- Bi₆PbTe₁₀ in R3̄m, #166, -2.25% biaxial strain parallel to (0001), zero out-of-plane strain: PBE+D3(BJ) energy relative to the unstrained cell 11.66 meV/atom, mean in-plane stress, positive in tension -2.433 GPa
- Ni3TlO4 in I4/m: PBE+U largest spin moment on one atom 1.710 μB
- fluorite-type PtSn2 in Fm-3m: GGA-PBE density of states within about 0.2 eV of the Fermi level 0.343 states/eV per atom, shear modulus (Hill average) 24.94 GPa, Young's modulus (Hill average) 68.36 GPa, elastic constant C11 131.2 GPa, elastic constant C12 66.61 GPa, elastic constant C44 20.97 GPa
- InLi7O4 in C2/m: GGA-PBEsol hole mass (harmonic mean over directions) 3.457 m_e
- InGaSe2, sheet: HSEsol (remark: doubtful) ionization potential 6.40 eV
- α-GaN, +1.5% (0001) biaxial strain: GGA-PBE static dielectric constant 11.3 [experiment: unstrained GaN (wurtzite, P63mc): static permittivity = 8.9]
- ordered W₀.₇₅Mo₀.₂₅Se₁.₅Te₀.₅ in Pmm2, #25: HSE06@PBE calculated band gap 1.16 eV
- Al₂NP in P3m1, #156: SevenNet-l3i5 (machine-learned potential) volume 14.7 Å³ per atom
- ZnTlAlO4 in R3m: rVV10+U volume 12.0 Å³ per atom
- MnPd₂Co₂ in R3m, #160: LAK density of states within about 0.2 eV of the Fermi level 0.569 states/eV per atom, spin polarisation near the Fermi level -56.34 %, largest spin moment on one atom 3.766 μB
- WSSe in R3m, #160: rev-vdW-DF2 volume 19.4 Å³ per atom
- ordered Zr₀.₂₅Ti₀.₇₅O₂ in P4̄m2, #115, +3% strain along the [001] axis, no transverse cell relaxation: GGA-PBE mean distance to the nearest neighbour 1.994 Å, shortest distance from Zr to its first shell of neighbours 2.038 Å, longest distance from Zr to its first shell of neighbours 2.244 Å
- ZnAg₃ in Pm3̄m, #221: SevenNet-l3i5 (machine-learned potential) volume 17.2 Å³ per atom
- ordered GaAs₀.₅P₀.₅ in Cm, #8, +2% strain along the [001] axis, no transverse cell relaxation: GGA-PBEsol calculated smallest direct gap 0.864 eV [experiment: GaAs0.5P0.5 (alloy, F-43m): smallest direct gap = 2.04 eV (polycrystal, 1e+17 carriers per cm³, 300 K, electroreflectance)]
- MgCdSn2O6 in R3: GGA-PBE formation energy -1.75 eV per atom
- ordered Sn₁.₅Ge₀.₅SiN₄ in Pm, #6, -1.2% (001) biaxial strain: MACE-MPA-0 (machine-learned potential) energy relative to the unstrained cell 2.446 meV/atom, mean in-plane stress, positive in tension -2.332 GPa
- SnHfSe₂Te₂, two-dimensional (2D) nanosheet, strained +1.5% along both in-plane axes: r²SCAN (remark: doubtful) work function 5.72 eV
- WTe2, sheet, +1.5% uniaxial strain along a shortest lattice vector: HSE06@PBE calculated band gap 1.56 eV
- PtZrSi₄ in Amm2, #38: GGA-PBEsol lattice constant a 4.139 Å, lattice constant b 3.554 Å, lattice constant c 12.41 Å, density 7.252 g/cm³, mean distance to the nearest neighbour 2.616 Å
- AlRu₂W in Fm3̄m, #225, lattice parameters set to NbRu₂Al values: optB88-vdW calculated band gap 0.00 eV
- Y2ZrNb in Pmm2: PET-MAD-S 1.6 (machine-learned potential) (remark: doubtful: it relaxed to a cell whose proportions differ from the given one's by over 8%) volume 25.8 Å³ per atom
- GeSi7 in R3: GGA-PBE lattice constant a 9.483 Å, lattice constant c 5.793 Å, density 2.973 g/cm³, mean distance to the nearest neighbour 2.354 Å
- RuHfSr₂O₆ in P4/mcc, #124, +2.4% biaxial strain parallel to (001), zero out-of-plane strain: GGA-PBE mean in-plane stress, positive in tension 7.936 GPa
- Ta₃Al₄C₆ in R3̄m, #166: PET-OMAD-S (machine-learned potential) volume 11.1 Å³ per atom
- AgCd in Pm-3m: PET-OMAD-S (machine-learned potential) shear modulus (Hill average) 16.27 GPa, Young's modulus (Hill average) 46.02 GPa, elastic constant C11 90.24 GPa, elastic constant C12 89.82 GPa, elastic constant C44 53.20 GPa, Poisson's ratio (Hill average) 0.415
- GaSe in P6₃/mmc, #194, +2% (112̄0) biaxial strain: GGA-PBE density of states within about 0.2 eV of the Fermi level 0.309 states/eV per atom, energy relative to the unstrained cell 6.114 meV/atom, mean in-plane stress, positive in tension 2.373 GPa
- GeBiGa₃Te₇ in P3m1, #156, -0.75% (0001) biaxial strain: GGA-PBEsol calculated band gap 0.00 eV
- Bi₄NO₄Br in C2/m, #12, -3% strain applied along the [010] axis: PET-OMat-S+D3(BJ) (machine-learned potential) energy relative to the unstrained cell 6.152 meV/atom, uniaxial stress, positive in tension -3.665 GPa
- Si₃GeSn₂ in Imm2, #44, +2% biaxial strain parallel to (001), zero out-of-plane strain: DFT-LDA energy relative to the unstrained cell 9.491 meV/atom, mean in-plane stress, positive in tension 3.038 GPa
- Al₂CuRh in P4/mmm, #123: DFT-LDA formation energy -0.67 eV per atom
- CuCo in Pmm2, #25, +1.5% biaxial strain parallel to (001), zero out-of-plane strain: MEAM (force field) energy relative to the unstrained cell 5.403 meV/atom, mean in-plane stress, positive in tension 5.641 GPa
- InBAsSb in R3m, #160, under 1 GPa pressure: GGA-PBEsol change in volume -1.546 %